Computed values

Task: estimate the HSE06 result for Cl4 In1 K2 Rb1 [P2/m].
Answer: calculated energy band gap 4.31 eV

Q: What does HLE17 give for Al4 Ga2 P3 Sb3 [P3m1]?
A: The calculated energy band gap is 0.00 eV.